First-principles data

* Zn2HgCdS4 in I-42m, tetragonal: DFT (r2SCAN) ΔEf -0.74 eV per atom
* SrCa2Br6 in P-62m, hexagonal: DFT (PBEsol) ΔEf -2.16 eV per atom
* ZnCuAuHf in F-43m, cubic: WC ΔEf -0.36 eV per atom
* MoVN2 in Amm2, orthorhombic: DFT (r2SCAN) ΔEf -0.91 eV per atom
* ordered Sn0.375Ge0.625 in Amm2, orthorhombic: DFT (PBEsol) ΔEf 0.06 eV per atom
* cotunnite-type zirconia: TM ΔEf -3.52 eV per atom; vs measured: ZrO2 (phase not stated): formation enthalpy = -1098.2 kJ/mol
* RhTlF6 in R-3, rhombohedral: DFT (r2SCAN) ΔEf -1.89 eV per atom
* CuPtCo in Imm2, orthorhombic: PET-OMat-S (machine-learned potential) ΔEf -0.04 eV per atom